Relaxed structures from a DFT study of the step O-H* + Ru(EtCp)(dmpd) → O-Ru(EtCp)* + Hdmpd (dmpd = 2,4-dimethylpentadienyl) on hydroxylated monoclinic HfO2(-111), with 2.3 terminal OH and 2.3 bridging OH per nm²

They can include metastable forms, forms that only their symmetry keeps from distorting, and reference structures, such as a clean host or a free molecule. Many lattices were held, and may come from another functional. Learned potentials proposed many of the starting structures, and made any amorphous part.

A slab (7 C, 20 H, 36 Hf, 78 O and 1 Ru atoms), relaxed in r2SCAN+rVV10 with the first 45 atoms held:
142
Lattice="11.8704 0 0 -4.9449 11.0328 0 0 0 24" pbc="T T F"
H 5.751 0.775 4.754
H 0.148 4.439 4.75
H 6.411 8.122 4.751
O 6.536 0.742 5.306
O 0.933 4.409 5.303
O 7.196 8.091 5.304
H 7.313 2.317 5.539
H 1.708 5.995 5.537
H -3.897 9.674 5.537
O 7.827 3.063 5.944
O 2.221 6.74 5.943
O -3.384 10.418 5.944
O 10.59 0.437 6.467
O 4.985 4.115 6.467
O -0.62 7.793 6.467
O 4.18 0.523 6.641
O -1.425 4.201 6.641
O 4.84 7.878 6.641
Hf 9.5 2.307 7.013
Hf 3.895 5.984 7.013
Hf -1.71 9.662 7.013
O 1.743 1.992 7.059
O 8.008 5.67 7.058
O 2.403 9.348 7.057
Hf 6.26 0.164 7.235
Hf 3.756 2.563 7.218
Hf 0.655 3.841 7.234
Hf -1.849 6.241 7.217
Hf 6.92 7.519 7.234
Hf 4.416 9.918 7.217
O 8.253 0.694 7.278
O 2.648 4.372 7.278
O -2.957 8.05 7.277
Hf 0.508 0.409 7.537
Hf 6.774 4.087 7.537
Hf 1.168 7.764 7.537
O 5.817 2.116 7.938
O 0.213 5.793 7.937
O 6.478 9.47 7.937
O -0.556 2.245 8.128
O 5.71 5.923 8.128
O 0.104 9.6 8.128
O 8.502 3.201 8.478
O 2.897 6.879 8.478
O -2.708 10.556 8.478
O 3.702 2.773 9.182
O -1.905 6.446 9.183
O 4.371 10.139 9.19
O 6.616 0.151 9.538
O 1.006 3.825 9.526
O 7.276 7.521 9.532
O 0.205 0.292 9.693
O 6.47 3.981 9.69
O 0.864 7.655 9.687
Hf 5.495 1.981 10.039
Hf -0.113 5.653 10.036
Hf 6.148 9.334 10.043
O 4.218 0.415 10.341
Hf -0.271 2.279 10.292
Hf 6.002 5.965 10.299
O 4.877 7.77 10.323
Hf 0.386 9.636 10.284
O -1.382 4.09 10.358
O 4.027 5.36 10.445
O -1.599 9.041 10.433
O 9.63 1.676 10.452
Hf 8.506 3.512 10.518
Hf 2.911 7.172 10.503
Hf -2.701 10.853 10.497
Hf 8.362 0.117 10.742
Hf 2.754 3.796 10.726
Hf -2.856 7.46 10.734
O 1.767 1.799 11.094
O 8.03 5.49 11.1
O 2.428 9.154 11.092
O 7.234 1.959 11.248
O 1.628 5.62 11.242
O -3.993 9.303 11.297
O 4.541 2.995 11.585
O -1.056 6.682 11.582
O 5.211 10.291 11.641
O -0.276 2.549 12.32
O 6.005 6.323 12.314
O 0.381 9.916 12.308
O 8.806 3.523 12.674
O 3.175 7.192 12.661
O -2.386 10.899 12.656
O 8.028 0.012 12.825
O 2.427 3.66 12.823
O -3.159 7.367 12.837
Hf 1.468 1.702 13.248
Hf 2.118 9.037 13.228
Hf 7.689 5.437 13.331
O 5.6 1.404 13.484
Hf 7.593 1.951 13.533
Hf 4.491 3.206 13.546
O -0.008 5.071 13.466
Hf 1.975 5.611 13.524
Hf -1.107 6.882 13.544
Hf -3.558 9.314 13.515
Hf 5.144 10.595 13.597
O 0.255 0.11 13.688
O 6.49 3.781 13.723
Hf -1.27 3.483 13.775
O 0.894 7.452 13.756
Hf -0.584 10.845 13.781
Hf 4.984 7.097 13.858
O 6.297 8.804 13.885
O 4.043 5.235 14.139
O -1.521 8.937 14.122
O 9.666 1.575 14.179
O 3.881 9.041 14.236
O 3.266 1.665 14.322
O -2.322 5.348 14.322
O 0.418 2.723 14.838
O 6.735 6.415 14.785
O 1.083 10.082 14.84
H 0.933 3.479 15.231
H 1.603 10.836 15.226
O 7.306 1.372 15.478
O 1.713 5.027 15.468
O -3.652 8.927 15.554
H 8.116 1.356 15.997
H 2.537 4.92 15.953
Ru 6.35 8.126 16.045
H -2.847 8.647 15.994
H 5.365 4.718 16.142
H 3.979 9.67 16.618
H 3.675 7.005 16.697
C 4.539 7.553 17.056
C 4.685 8.983 17.063
C 5.209 4.548 17.209
H 5.529 3.53 17.448
H 4.138 4.619 17.43
C 5.683 6.998 17.737
C 5.891 9.329 17.745
H 7.074 5.413 17.846
H 6.261 10.328 17.928
C 6.002 5.563 18.018
C 6.504 8.092 18.151
H 7.454 7.984 18.66
H 5.838 5.391 19.091

A slab (7 C, 20 H, 36 Hf, 78 O and 1 Ru atoms), relaxed in rev-vdW-DF2 with the first 45 atoms held:
142
Lattice="11.8704 0 0 -4.9449 11.0328 0 0 0 24" pbc="T T F"
H 5.751 0.775 4.754
H 0.148 4.439 4.75
H 6.411 8.122 4.751
O 6.536 0.742 5.306
O 0.933 4.409 5.303
O 7.196 8.091 5.304
H 7.313 2.317 5.539
H 1.708 5.995 5.537
H -3.897 9.674 5.537
O 7.827 3.063 5.944
O 2.221 6.74 5.943
O -3.384 10.418 5.944
O 10.59 0.437 6.467
O 4.985 4.115 6.467
O -0.62 7.793 6.467
O 4.18 0.523 6.641
O -1.425 4.201 6.641
O 4.84 7.878 6.641
Hf 9.5 2.307 7.013
Hf 3.895 5.984 7.013
Hf -1.71 9.662 7.013
O 1.743 1.992 7.059
O 8.008 5.67 7.058
O 2.403 9.348 7.057
Hf 6.26 0.164 7.235
Hf 3.756 2.563 7.218
Hf 0.655 3.841 7.234
Hf -1.849 6.241 7.217
Hf 6.92 7.519 7.234
Hf 4.416 9.918 7.217
O 8.253 0.694 7.278
O 2.648 4.372 7.278
O -2.957 8.05 7.277
Hf 0.508 0.409 7.537
Hf 6.774 4.087 7.537
Hf 1.168 7.764 7.537
O 5.817 2.116 7.938
O 0.213 5.793 7.937
O 6.478 9.47 7.937
O -0.556 2.245 8.128
O 5.71 5.923 8.128
O 0.104 9.6 8.128
O 8.502 3.201 8.478
O 2.897 6.879 8.478
O -2.708 10.556 8.478
O 3.697 2.773 9.195
O -1.91 6.446 9.196
O 4.367 10.138 9.204
O 1.01 3.826 9.539
O 7.279 7.522 9.546
O 6.62 0.151 9.552
O 0.205 0.288 9.709
O 6.47 3.977 9.705
O 0.864 7.651 9.702
Hf -0.113 5.652 10.05
Hf 5.496 1.98 10.053
Hf 6.148 9.332 10.058
Hf -0.268 2.279 10.316
Hf 6.005 5.964 10.324
O 4.873 7.767 10.345
Hf 0.388 9.636 10.308
O 4.214 0.414 10.36
O -1.385 4.088 10.377
O -1.599 9.035 10.449
O 9.63 1.67 10.47
Hf 8.501 3.505 10.537
O 4.027 5.355 10.462
Hf 2.903 7.165 10.522
Hf -2.706 10.846 10.516
Hf 8.361 0.111 10.775
Hf 2.752 3.79 10.757
Hf -2.857 7.454 10.765
O 1.764 1.796 11.125
O 8.029 5.486 11.131
O 2.425 9.151 11.124
O 7.229 1.951 11.284
O 1.622 5.613 11.278
O -3.997 9.295 11.334
O 4.545 2.989 11.62
O -1.053 6.675 11.617
O 5.213 10.282 11.679
O 0.371 9.91 12.346
O -0.285 2.541 12.358
O 6 6.317 12.354
O 8.808 3.517 12.711
O 3.176 7.185 12.696
O -2.383 10.894 12.691
O 8.026 0.004 12.87
O 2.426 3.652 12.867
O -3.161 7.358 12.881
Hf 1.466 1.694 13.295
Hf 2.115 9.029 13.273
Hf 7.687 5.43 13.381
O 5.6 1.394 13.53
O -0.008 5.059 13.509
Hf 7.593 1.945 13.59
Hf 4.488 3.195 13.593
Hf 1.975 5.604 13.581
Hf -1.109 6.869 13.591
Hf -3.556 9.307 13.567
Hf 5.14 10.584 13.647
O 0.252 0.103 13.743
Hf -1.272 3.47 13.835
O 6.487 3.775 13.785
O 0.893 7.445 13.818
Hf -0.586 10.834 13.841
Hf 4.98 7.088 13.915
O 6.297 8.795 13.948
O 9.661 1.565 14.249
O 4.039 5.227 14.211
O -1.523 8.926 14.186
O 3.875 9.03 14.301
O 3.263 1.655 14.388
O -2.323 5.337 14.39
O 6.739 6.407 14.848
O 0.42 2.712 14.901
O 1.084 10.073 14.904
H 0.94 3.481 15.299
H 1.609 10.84 15.296
O 7.292 1.36 15.546
O 1.696 5.01 15.535
O -3.65 8.923 15.619
H 2.519 4.902 16.041
H 8.106 1.34 16.077
Ru 6.351 8.116 16.114
H -2.836 8.636 16.061
H 5.398 4.685 16.235
H 3.97 9.672 16.698
H 3.667 6.994 16.795
C 4.54 7.547 17.147
C 4.686 8.982 17.142
C 5.228 4.526 17.309
H 4.145 4.595 17.516
H 5.549 3.504 17.565
C 5.693 6.993 17.824
C 5.904 9.333 17.815
H 7.092 5.402 17.971
H 6.279 10.341 17.991
C 6.009 5.555 18.123
C 6.521 8.094 18.226
H 7.48 7.989 18.736
H 5.825 5.392 19.203

A slab (7 C, 20 H, 36 Hf, 78 O and 1 Ru atoms), relaxed in PBEsol with the first 45 atoms held:
142
Lattice="11.8704 0 0 -4.9449 11.0328 0 0 0 24" pbc="T T F"
H 5.751 0.775 4.754
H 0.148 4.439 4.75
H 6.411 8.122 4.751
O 6.536 0.742 5.306
O 0.933 4.409 5.303
O 7.196 8.091 5.304
H 7.313 2.317 5.539
H 1.708 5.995 5.537
H -3.897 9.674 5.537
O 7.827 3.063 5.944
O 2.221 6.74 5.943
O -3.384 10.418 5.944
O 10.59 0.437 6.467
O 4.985 4.115 6.467
O -0.62 7.793 6.467
O 4.18 0.523 6.641
O -1.425 4.201 6.641
O 4.84 7.878 6.641
Hf 9.5 2.307 7.013
Hf 3.895 5.984 7.013
Hf -1.71 9.662 7.013
O 1.743 1.992 7.059
O 8.008 5.67 7.058
O 2.403 9.348 7.057
Hf 6.26 0.164 7.235
Hf 3.756 2.563 7.218
Hf 0.655 3.841 7.234
Hf -1.849 6.241 7.217
Hf 6.92 7.519 7.234
Hf 4.416 9.918 7.217
O 8.253 0.694 7.278
O 2.648 4.372 7.278
O -2.957 8.05 7.277
Hf 0.508 0.409 7.537
Hf 6.774 4.087 7.537
Hf 1.168 7.764 7.537
O 5.817 2.116 7.938
O 0.213 5.793 7.937
O 6.478 9.47 7.937
O -0.556 2.245 8.128
O 5.71 5.923 8.128
O 0.104 9.6 8.128
O 8.502 3.201 8.478
O 2.897 6.879 8.478
O -2.708 10.556 8.478
O 3.703 2.776 9.182
O -1.904 6.451 9.183
O 4.372 10.141 9.19
O 6.618 0.154 9.54
O 1.007 3.829 9.527
O 7.276 7.523 9.534
O 0.208 0.293 9.692
O 6.474 3.982 9.689
O 0.867 7.655 9.686
Hf 5.495 1.978 10.034
Hf -0.114 5.65 10.031
Hf 6.149 9.33 10.038
O 4.215 0.415 10.333
Hf -0.267 2.283 10.292
O -1.385 4.09 10.347
Hf 6.006 5.968 10.304
O 4.875 7.769 10.321
Hf 0.391 9.64 10.285
O -1.595 9.044 10.44
O 9.632 1.679 10.459
Hf 8.503 3.512 10.52
O 4.028 5.363 10.452
Hf 2.906 7.172 10.507
Hf -2.705 10.853 10.501
Hf 8.366 0.12 10.747
Hf 2.756 3.8 10.729
Hf -2.854 7.466 10.739
O 1.761 1.801 11.098
O 8.026 5.492 11.107
O 2.423 9.156 11.097
O 1.626 5.619 11.248
O 7.234 1.957 11.254
O -3.992 9.302 11.297
O 4.544 2.993 11.582
O -1.057 6.677 11.58
O 5.213 10.287 11.641
O -0.277 2.565 12.319
O 6.002 6.328 12.322
O 0.379 9.929 12.308
O 8.805 3.526 12.677
O 3.173 7.193 12.666
O -2.386 10.902 12.66
O 8.034 0.013 12.823
O 2.434 3.665 12.82
O -3.155 7.371 12.837
Hf 2.112 9.041 13.236
Hf 1.464 1.707 13.254
Hf 7.686 5.438 13.335
O 5.602 1.414 13.494
Hf 7.597 1.954 13.527
Hf 4.489 3.205 13.543
O -0.007 5.08 13.479
Hf 1.976 5.615 13.521
Hf -1.11 6.88 13.541
Hf -3.551 9.318 13.517
Hf 5.143 10.595 13.596
O 0.253 0.113 13.687
O 6.491 3.782 13.741
Hf -1.265 3.483 13.784
O 0.893 7.453 13.767
Hf -0.579 10.847 13.79
Hf 4.982 7.099 13.873
O 6.301 8.812 13.912
O -1.521 8.94 14.133
O 9.662 1.578 14.191
O 4.039 5.239 14.16
O 3.884 9.042 14.234
O 3.268 1.67 14.318
O -2.321 5.351 14.318
O 0.427 2.74 14.831
O 6.742 6.427 14.792
O 1.093 10.1 14.833
H 0.958 3.535 15.206
H 1.628 10.893 15.202
O 7.305 1.293 15.457
O 1.706 4.951 15.451
O -3.645 8.91 15.549
H 8.143 1.247 15.949
H 2.552 4.832 15.919
Ru 6.368 8.127 16.042
H -2.823 8.62 15.974
H 5.341 4.727 16.204
H 4.013 9.7 16.596
H 3.689 7.026 16.732
C 4.729 9.011 17.048
C 4.57 7.58 17.071
C 5.188 4.579 17.286
H 5.487 3.55 17.543
H 4.109 4.675 17.51
C 5.949 9.36 17.715
C 5.717 7.025 17.752
H 7.08 5.411 17.916
H 6.333 10.367 17.881
C 6.001 5.592 18.073
C 6.555 8.121 18.137
H 7.516 8.011 18.646
H 5.826 5.453 19.159
